[GGA-PBEsol] perovskite phase of PbTiO3, (111) film, -2% epitaxial strain, P1 structure (remark: not checked against measurements; functionals give different space groups): elastic strain energy relative to the stress-free state = 28.8 meV per formula unit, in-plane stress (σxx + σyy)/2 (tensile positive) = -2.2 GPa
[r2SCAN+rVV10] perovskite phase of KTaO3, (110) film at -2% biaxial strain, space group Cmmm (remark: not checked against measurements): elastic strain energy relative to the stress-free state = 71.9 meV per formula unit, in-plane stress (σxx + σyy)/2 (tensile positive) = -9.4 GPa
[GGA-PBEsol] rutile TiO2 with 2 Y for Ti and 1 O vacancy in 8 formula units, lowest arrangement found, (110) film clamped to the lattice of RuO2, space group Cm (remark: not checked against measurements; the rutile cell may be better seen as another phase, as it has trigonal-prismatic sites; the rutile cell is partly reconstructed; for one orientation of the dopants): elastic strain energy relative to the stress-free state = 66.5 meV per formula unit, in-plane stress (σxx + σyy)/2 (tensile positive) = -2.2 GPa